Simulation summary

Task: estimate the PET-OMat-S+D3(BJ) (machine-learned potential) result for ZnSiN2 in R3m.
Answer: minimum optical phonon frequency ω_min at the Γ point (imaginary modes negative) 173.6 cm-1

Task: estimate the HSE06 result for MnLaSbO6 in P312, trigonal ((10-10) plane strained biaxially by -2%).
Answer: minimum optical phonon frequency ω_min at the Γ point (imaginary modes negative) 122.1 cm-1

Q: What does r2SCAN give for PbCdF6 in R-3, rhombohedral?
A: The minimum optical phonon frequency ω_min at the Γ point (imaginary modes negative) is 91.58 cm-1, the direction-averaged optical dielectric constant is 2.519, the orientationally averaged refractive index in the long-wavelength limit is 1.587 and the signed birefringence (nε − nω) is 0.033.

Task: estimate the MEAM (force field) result for Cu3Pt2 in R-3m, rhombohedral.
Answer: minimum optical phonon frequency ω_min at the Γ point (imaginary modes negative) 43.06 cm-1